{"formula": "NMe3 adsorbed on TiN(111), with a full layer of O in the places of the next N", "case": "1.08 intact molecules per nm²", "xc": "r2SCAN+rVV10", "remark": "an idealized termination; a bond of the surface opens", "shortest interfacial N-Ti bond, adsorbate N to substrate Ti [Å]": 2.13, "largest change in C-N bond length on adsorption [Å]": 0.031, "largest change in C-H bond length on adsorption [Å]": -0.011}